Task: estimate the BEEF-vdW result for P substituting for C (next to 4 Ge) in Ge6Si5C3 [Cm] (1 in 6).
Answer: mean density of states in a window of roughly ±0.4 eV centred on EF 0.123 states/eV per atom

Task: estimate the DFT-HSE06 result for AgPd4Ca5 (101) [P4/mmm] (3.4 Å slab) (remark: doubtful: it includes the strain energy of another functional's geometry).
Answer: surface formation energy 0.90 J m⁻²

Q: What does DFT-PBEsol give for Al2CaTe4 (100) [P4/nbm] (8.0 Å slab)?
A: The surface formation energy is 0.20 J m⁻².

Task: estimate the rVV10 result for O incorporated on the F sublattice (site 4 of 6) in Bi2BaF12 [P-1] (1 in every 24 substituted) (remark: doubtful: the result may have an error that comes from the set-up or the analysis).
Answer: calculated largest Eg near the Fermi energy 1.005 eV

Q: What does DFT-HSE06 give for a (11-20) film of Pt7Ni2 (about 7 Å thick ({211} on the underlying cubic axes), with Pd for the outermost Pt) (remark: doubtful)?
A: The vacuum work function is 4.81 eV.

Q: What does PET-OMat-S (machine-learned potential) give for Zn2Co4ZrHf3 [C2]?
A: The volume per atom is 15.6 A^3/atom.

Task: estimate the HSE03 result for CuAuCaGe2 (100) [I-4m2] (4.2 Å slab) (remark: doubtful).
Answer: mean density of states in a window of roughly ±0.2 eV centred on EF 0.347 states/eV per atom

Q: What does MACE-MPA-0 (machine-learned potential) give for In2Ag2SeTe3 [C2]?
A: The volume per atom is 33.5 A^3/atom.